Calculated properties

crystal	space group	system	functional	theoretical band gap [eV]	experiment
Sc2SiGeSe6	R3	-1.5% biaxial strain in the (0001) plane	r²SCAN	1.33	-
HfSnS2Te2	P-3m1	-	LDA	0.00	-
MgZnHgCl₆	Cm, No. 8	-	HSE06+D3(BJ)	4.00	-
LaYS2	R-3m	-	HISS	0.00	-
lithium antimonide (Li₃Sb)	Pm-3n, No. 223	-	WC	0.48	Li3Sb (hexagonal, P63/mmc): band gap = 1.0 eV (n-type)
CuAuSn	F-43m, No. 216	lattice parameters set to CuInSn values	HSE	0.00	-
Ba₂BiSbO₆	C2/m, No. 12	-	r²SCAN	2.28	-
MgHfGa6	P4/mmm	-	N12	0.00	-